Calculated properties

Q: What does ωB97M-V/SMD//B3LYP-D4 give for aqueous Ge-O scission with HCl as the etching species (Ge(OH)2F-OGe(OH)3 cluster for GeO2) (associative mechanism, 3 additional explicit waters, preformed etchant complex at 1 mol/L) (remark: this method missed its lab check)?
A: The relative Gibbs energy of the pre-reactive complex (25 °C, separated reactants as zero) is 10.2 kJ/mol, the Gibbs energy of activation Δ‡G for TS1 measured from the isolated reactants (formation of the Ge-Cl bond, 25 °C) is 12.6 kJ/mol, the ΔG of the first intermediate (adduct) vs. separated reactants at 25 °C is 1.1 kJ/mol, the G_rel of the 2nd TS (H transfer, 25 °C, reference: reactants at infinite separation) is 9.9 kJ/mol, the G(INT2, adduct) − G(separated reactants) at 25 °C is 6.0 kJ/mol and the ΔG‡ for Ge-O bond cleavage via TS3 measured from the separated reactants at 25 °C is 25.6 kJ/mol.

Q: What does RPBE//r2SCAN+rVV10 give for the etch step (*Si)2(*SiF)Si• + NF3(g) → (*Si)2(*SiF)SiF + NF2(g) (the dangling bond taking F from NF3) on F-terminated Si(100)-(2×1) (one F per dimer atom) (1.18 nm² surface cell) (remark: not checked against measurements)?
A: The reactant adsorption energy (negative if bound) is 0.20 eV, the ΔE (separated reactants → separated products) is -2.90 eV, the ΔE_rxn from isolated reactants to adsorbed products (before desorption) is -2.82 eV and the E_des of the gaseous product is -0.08 eV.

Task: estimate the PBEsol at r2SCAN's lattice result for a nearest-neighbor F_O–C_Al pair in alpha-aluminium oxide [R-3c] (charge +2, C1 symmetry, local vibrational mode: the 3rd highest of 3, mostly of atoms other than the defect's C and F) (remark: its lab check passed, but had no case like this).
Answer: harmonic frequency ω 1030 cm-1

Q: What does ωB97X-D3(BJ) give for gaseous TiCl2(OH)2 (name: dichlorodihydroxotitanium)?
A: The center-to-ligand Ti-Cl separation is 2.197 angstrom, the center-to-ligand Ti-O separation is 1.768 angstrom, the Cl-Ti-Cl bond angle is 109 degrees, the narrowest Cl–Ti–O angle is 109 degrees, the largest Cl–Ti–O bond angle is 110 degrees and the O-Ti-O bond angle is 109 degrees.

Q: What does ωB97M-V//ωB97X-D3(BJ) give for gaseous InMe3(PMe3) (name: trimethyl(trimethylphosphine)indium) (remark: the ion is at best metastable)?
A: The weight of In-centered 5p orbitals in the fragmented anion's excess-electron orbital is 52 %, the weight of In-centered 5s orbitals in the fragmented anion's excess-electron orbital is 19 %, the weight of C-centered 2p orbitals in the fragmented anion's excess-electron orbital is 10 %, the weight of H-centered 1s orbitals in the fragmented anion's excess-electron orbital is 6 %, the excess-electron orbital weight outside the occupied shells of the isolated atoms (dissociated anion) is 9 % and the RMS radius of the excess-electron orbital in the fragmented anion is 2.3 angstrom.

Q: What does r2SCAN-D4/SMD//B3LYP-D4 with 12 explicit outer waters give for the ligand-exchange equilibrium [Si(C2O4)(OH)3]⁻ + C2H2O4 ⇌ [Si(C2O4)2(OH)(H2O)]⁻ + H2O in water (ligand, in any protonation state: oxalate) (remark: not checked against measurements, and ωB97M-V/SMD's mean absolute error on binding constants is 1.8 log units)?
A: The common logarithm of the reaction equilibrium constant at 25 °C is 2.6.

Task: estimate the r2SCAN+rVV10 result for a surface Si atom (bonded to 3 Co and 3 Si, and to S of the adsorbate; level with the adsorbate-free surface's top heavy atom) beside reacted SF4 (split into FS (on Co and Si) and 3 × F (on Si)) on pristine CoSi2(111) terminated by a complete Si–Co–Si triple layer (θ = 0.91 nm⁻²) (remark: other products may be lower).
Answer: min. Si-Co bond distance 2.23 angstrom, longest Si–Co bond 2.35 angstrom, Si-Si bond length (min) 2.52 angstrom, max. Si-Si bond distance 2.59 angstrom and surface–adsorbate Si–S bond length 2.18 angstrom

Q: What does PBEsol ΔSCF on HSE06 geometries give for a Hf atom (bonded to 6 O at 2.00 to 2.23 Å; 0.1 Å into the amorphous HfO2 from the interface) in a stack of amorphous HfO2 on amorphous In3GaZn2O8 (remark: atoms' shifts narrowly missed their lab check; one small model of the interface; the frozen core made Hf's shifts 21% too large in test molecules)?
A: The Hf 4f XPS peak shift towards higher binding energy from the average position inside the amorphous HfO2 is -0.17 eV, the Hf 4f BE shift due to initial-state effects, relative to the average BE inside the a-HfO2 layer is -0.15 eV and the final-state contribution to the Hf 4f core-level shift relative to the mean line inside the amorphous HfO2 is -0.02 eV.

Task: estimate the PBEsol + Boltzmann transport with a constant mean free path result for body-centered cubic strontium (r²SCAN geometry) (remark: the same calculation in r2SCAN missed its lab check).
Answer: ordinary Hall coefficient for ω_cτ ≪ 1 at 295 K (R_H < 0 for electrons) 11.3 ×10⁻¹⁰ m³/C

Q: What does r²SCAN give for an O atom (bonded to 2 In and 2 Zn at 2.03 to 2.25 Å) in amorphous oxide with a metal composition of In:Ga:Zn = 2:1:2 (undefected host, quenched structure no. 4) (remark: such values missed their lab check; a learned potential made the glass; the sign means little, as η is near 1)?
A: The electric quadrupole coupling constant C_Q of the O-17 nucleus is 3.27 MHz and the electric field gradient asymmetry parameter is 0.93.

Task: estimate the optB88-vdW on rev-vdW-DF2 geometries result for an ordered monolayer of the carboxylic acid C7H5F9O2 (R-COOH → RCOO* + H*, R = 1H,1H,2H,2H-perfluorohexyl, H* on a surface anion) on pristine Cu2O(111) (molecular coverage 3.23 nm⁻², 1 per periodic cell) (remark: this kind of calculation missed its lab check; such changes were mostly too negative; a non-stoichiometric surface may be more stable; protons moved, so the layer isn't quite the equation's product; includes a rearrangement of the surface).
Answer: vacuum level shift ΔE_vac on coating, excluding band bending 0.25 eV

Task: estimate the PBEsol on r2SCAN+rVV10 geometries result for a free-standing (101) film of 12 cation layers cut from polar orthorhombic (Pca21) HfO2 (polar axis c, bare) (remark: not checked against measurements; includes the effect of the field from its faces' net charge; it may have no barrier to the lower form; only metastable).
Answer: surface excess energy per unit area relative to the parent crystal, averaged over both sides 2.110 J/m^2 and total energy relative to the bulk m-phase (P21/c) 459.4 meV per cation